Task: estimate the r2SCAN meta-GGA result for Cd<sub>4</sub>HgTe<sub>5</sub> (space group R3m).
Answer: shear modulus 14 GPa and Young's modulus 38 GPa

Q: What does r2SCAN meta-GGA give for AsSc<sub>5</sub>Se<sub>4</sub> (space group Immm)?
A: The phonon-limited resistivity at 300 K along the best direction in r2SCAN, with any correction for spin-orbit coupling is 35.06 μΩ cm and the product of density and phonon-limited resistivity at 300 K is 182.7 μΩ cm g/cm³.